First-principles data

P4N3Cl11 (R3, #146), As on the N site, 1 in 6 by HSE06 (remark: doubtful: two programs disagree under PBEsol) -> lattice constant c 16.63 Å
WMo2Se2Te4 (P-6m2, #187), P on the Te site (site 2 of 2), 1 in 16 by PBEsol (remark: doubtful: it includes the strain energy of another functional's geometry) -> substitution energy 0.27 eV
dinickel boride (Fm-3m, #225), neutral vacancy on the Ni sublattice, 24-atom cell, B-rich by HSE06 (remark: doubtful: it includes the strain energy of another functional's geometry) -> defect formation energy 1.40 eV
Sn2Si3C4Ge (Imm2) by r²SCAN -> energy of formation 0.34 eV per atom
V8Co (I4/mmm), (110) surface, 6.2 Å film by PBEsol -> work function 4.92 eV
B2 AlY, (110) slab, 12.6 Å film by PBEsol -> mean distance to the nearest neighbour 3.073 Å, distance between the film's outermost nuclei 10.32 Å, shortest distance between two atoms 3.032 Å
CaBi2S4 (R-3m, #166), sheet, 2 layers by HISS -> electron affinity 4.74 eV
KRb3CdP2 (R3m, #160) by SCAN+rVV10 -> mean electron mass 0.28 electron masses
Ti3Cu4Al (Pmm2), Ni substituting for Cu (site 3 of 3), 1 in 16 by r²SCAN+rVV10 (remark: doubtful: it includes the strain energy of another functional's geometry) -> substitution energy -0.35 eV
IrNiO4 (P2/c, #13), (001) slab, 7.5 Å film by r²SCAN -> mean distance to the nearest neighbour 1.872 Å, distance between the film's outermost nuclei 6.589 Å, shortest distance between two atoms 1.812 Å
LaCrF6 (Fm-3m, #225) by PBEsol+DMFT -> largest lasting moment of a d shell in the paramagnet 2.931 μB, largest instantaneous moment of a d shell 3.015 μB
MgCrO3 (R-3), Bi substituting for Cr, 1 in 8 by PBEsol -> density of states within about 0.4 eV of the Fermi level 0.444 states/eV per atom, spin polarisation near the Fermi level 96.95 %, net spin moment of the cell 15 μB, largest spin moment on one atom 1.851 μB
MgGa2Te4 (I-4, #82), Ca on the Mg site, 1 in 5 by r²SCAN -> lattice constant a 6.311 Å, lattice constant c 11.73 Å, mean distance from the doped site to its 4 nearest neighbours 3.034 Å, change in volume per atom 2.124 %
BiAlF6 (R-3, #148), Hf on the Bi site, 1 in 4 by r²SCAN -> substitution energy -3.64 eV
CuMnTe2 (P-4m2, #115), Cd on the Mn site, 25% Cd by PBEsol (remark: doubtful: the smearing may have much effect on the result) -> net spin moment of the cell 11.01 μB
Ca3WO6 (R-3), Ta substituting for W (site 1 of 2), 1 in 4 by r²SCAN -> net spin moment of the cell 1 μB, largest spin moment on one atom 0.100 μB